First-principles data

With r2SCAN+rVV10, we obtain for SiMe3(NMe2) adsorbed on Ru(0001), with a quarter layer of O in hcp hollows (2×2) (undissociated, 0.99 molecules/nm²) a shortest H(adsorbate)-Ru(surface) bond length of 2.05 Å, a largest adsorption-induced change in Si-N bond length of 0.052 Å, a largest adsorption-induced change in C-H bond length of 0.030 Å and a largest adsorption-induced change in C-N bond length of 0.019 Å.